First-principles data

Au₅Ag₄Ge(1 0 1) surface (P4/mmm, tetragonal), thickness t = 8.6 Å | GGA-PBEsol | surface energy σ: 1.10 J/m²
PdSeO3, neutral Pd vacancy in a sheet, 40-atom cell | r2SCAN+rVV10 (remark: doubtful) | EA: 5.52 eV
La₂Fe₂Al₂C (C2/m, monoclinic), point defect Lu_La, 1 out of 8 | AM05 | average DOS within approximately ±0.4 eV of the Fermi level: 0.765 states/eV per atom
Nb6Cu7 (R-3m), (10-11) surface, 12.6 Å film | r²SCAN | mean nearest-neighbour distance: 2.534 Å | height difference between the highest and lowest nuclei in the film: 11.91 Å | minimum interatomic distance: 2.422 Å
MgGeAs2 (I-42d), Mo substituting for Ge, 1 in 8 | optB86b-vdW (remark: doubtful: it includes the strain energy of another functional's geometry) | substitutional energy: 1.70 eV
Zn₃SbI₃ (Pm, monoclinic), neutral point defect V_I (site 3 of 3), 28-atom simulation cell, with respect to the elemental phases | GGA-PBEsol | ΔE_f: 3.44 eV
Be₁₂Au (I4/mmm, tetragonal), point defect In_Au, 1 out of 4 | HSE | average DOS within approximately ±0.4 eV of the Fermi level: 0.206 states/eV per atom
CdZn2SSe2 (Cm) | GGA-PBEsol | shear modulus (VRH average): 24.65 GPa | aggregate Young's modulus Y (VRH): 65.49 GPa | ν_VRH: 0.329 | longitudinal sound velocity v_l (polycrystalline): 4.301 km/s | v_t (polycrystal): 2.173 km/s | Debye characteristic temperature from elastic data: 255.2 K
Li2Al2Se3S (C2) | HSE | average bond length from S to its 4 closest atoms: 2.362 Å | average bond length from Se to its 4 closest atoms: 2.470 Å
Ca2ZrO4 (Pbam), (100) surface, 5.7 Å film | GGA-PBEsol | surface energy σ: 1.45 J/m²
MgTi₅ (P6̄m2, hexagonal) | r²SCAN | V/N: 18.0 Å^3/atom
mercuric iodide (HgI₂) (I4₁/amd, tetragonal), 2D sheet, 2-layer slab | r2SCAN+rVV10 | EA: 4.55 eV
HfVSi₂O₇ (C2, monoclinic), point defect F_O (site 1 of 4), 1 out of 21 | r²SCAN | unit-cell parameter a: 6.303 Å | length of lattice vector b: 8.509 Å | c: 4.848 Å | mean distance between the dopant and its 2 nearest neighbours: 1.835 Å | volumetric strain based on volume per atom: -0.161 %
Au₈CuGe₂(0 1 0) surface (C2/m, monoclinic), thickness t = 5.3 Å | HISS (remark: doubtful: it includes the strain energy of another functional's geometry) | surface energy σ: 0.78 J/m²
BaCoF₆ (R3̄m, rhombohedral), neutral point defect V_Co, 32-atom simulation cell, with respect to the elemental phases | GGA-PBEsol | ΔE_f: 11.16 eV
Ba₆O₅F (C2/m, monoclinic), point defect Cl_O (site 3 of 3), 1 out of 15 | r²SCAN | average DOS within approximately ±0.4 eV of the Fermi level: 0.220 states/eV per atom
Al₃BN₂P₂(112̄0) surface (P3m1, trigonal), thickness t = 8.2 Å | r²SCAN | mean nearest-neighbour distance: 1.843 Å | height difference between the highest and lowest nuclei in the film: 8.110 Å | minimum interatomic distance: 1.404 Å
Ba₃Mg₄La(1 1 0) surface (P4/mmm, tetragonal), thickness t = 5.9 Å | HSE | calculated energy gap: 0.00 eV
KAg₂AlF₆ (R3̄, rhombohedral), point defect Ca_K, 1 out of 4 | optB88-vdW | calculated maximum bandgap in the neighbourhood of the Fermi energy: 2.012 eV | calculated energy gap between occupied and unoccupied states: 0.000 eV
Ti₂Fe(1 1 0) surface (I4/mmm, tetragonal), thickness t = 6.3 Å | r²SCAN | average DOS within approximately ±0.2 eV of the Fermi level: 0.853 states/eV per atom
Sr5Pd2Sn (Fmmm), neutral Sn-on-Pd antisite, 32-atom cell | GGA-PBEsol | average DOS within approximately ±0.4 eV of the Fermi level: 0.566 states/eV per atom
Ti₈CN₃ (P4̄m2, tetragonal), neutral point defect V_Ti (site 1 of 4), 24-atom simulation cell, with respect to the elemental phases | PET-MAD-S 1.6 (machine-learned potential) | ΔE_f: 3.76 eV
PtAu4 (I4/m), (101) surface, 3.4 Å film | r²SCAN | work function φ: 5.26 eV
Sr₃InAlSi₂(1 0 0) surface (Imm2, orthorhombic), thickness t = 8.5 Å | GGA-PBEsol | work function φ: 3.23 eV